Computed values

Formula	Case	Theory	Remark	Net s spin on the atom (in its PAW sphere) [electrons]	Net p spin on the atom (in its PAW sphere) [electrons]	Net d spin on the atom (in its PAW sphere) [electrons]
amorphous form of InGaZnO4	In atom (neighbours O at 2.07, 2.10, 2.11, 2.19 and 2.61 Å; H at 2.21 Å; nearest metal Ga at 3.21 Å; 2.21 Å from the defect) at interstitial H (charge 0; as H on metal; nearest metals Zn at 1.7 Å, In at 2.2 Å, Ga at 2.7 Å, Ga at 3.1 Å and Ga at 3.2 Å)	DFT-r2SCAN	a learned potential made the glass; the structure isn't a minimum in HSE06; this form is never the stable one in HSE06	-0.004	0.004	0.012